DFT results

Calculations on the gas-phase dissociative electron attachment e⁻ + Mo(OMe) → Mo + OCH3⁻ with B2GP-PLYP-D3(BJ)//ωB97X-D3(BJ) (remark: not checked against measurements) yield a reaction threshold energy from thermochemistry at 0 K of 1.64 eV. Calculations on gaseous TiCl4(OH2) (name: aquatetrachlorotitanium) with ωB97M-V//ωB97X-D3(BJ) yield a ΔE$_{relax}$ (cation, neutral geometry → cation geometry) of -1.07 eV and an energy of the optimised anion relative to the vertically formed anion of -0.63 eV.